Simulation summary

Compound  Space group  Case  Functional  Remark  Result
LiAl2VN4  I-42m  C on N's site  the study of a defect (r2SCAN, against HSE06's band edges)  -  ΔHf of the defect at EF = E_VBM + Eg/2 in its most favorable growth limit 5.32 eV; E_peak of the acceptor emission 1.41 eV
RbNbSeS  P63mc  -  r2SCAN+rVV10  -  density 5.39 g/cm3; ΔE vs. competing phases 88 meV/atom; cohesive energy (E_coh) 4.60 eV/atom
Mg3AsI3  P-3m1  -  DFT-r2SCAN  -  formation energy -1.06 eV/atom
W2Ni9Pt  I4/mmm  -  DFT-r2SCAN  -  shear elastic modulus 111 GPa; E 290 GPa
AlTe  C2/m  -  r2SCAN+rVV10  -  density 4.02 g/cm3; ΔE vs. competing phases 48 meV/atom; cohesive energy (E_coh) 3.52 eV/atom
TlW3Te3  P6_3/m  (21-30)-oriented surface  r2SCAN+rVV10  -  E_surf 0.32 J m⁻²
Ti18Ta2O41  C2  -  r2SCAN+U  -  first-step weight loss due to O2 release 0.9 %
Tc3Sb3As4  Im-3m  (211)-oriented surface  r2SCAN+rVV10  -  IP 4.70 eV
BaTa2O3(PO4)2  R-3m  -  DFT-r2SCAN  -  formation energy -2.95 eV/atom
PrRuGe  P4/nmm  -  DFT-r2SCAN  4f moments left out  net magnetization 0.00 μB per atom
Ni2Ge  P63/mmc  (0001) surface, no spin  DFT-r2SCAN  -  E_vac − EF 4.44 eV
Al4Nb3O14  P3  -  DFT-r2SCAN  -  formation energy -2.96 eV/atom
Ac4Al3CrO12  Im-3m  -  DFT-r2SCAN  the magnetic order is undecided  net magnetization 0.15 μB per atom
rutile HfO2  -  (110)-oriented surface  DFT-r2SCAN  -  r2SCAN energy change on adsorption of H2 without dissociation -0.25 eV
Ra9Hg2Se9  I4/mmm  -  r2SCAN+rVV10  -  computed Eg 1.45 eV
MnCo5GeSi  Pmmn  -  DFT-r2SCAN  -  density 8.37 g/cm3; ΔE vs. competing phases 10 meV/atom; cohesive energy (E_coh) 4.69 eV/atom; D(EF) 0.28 per eV per atom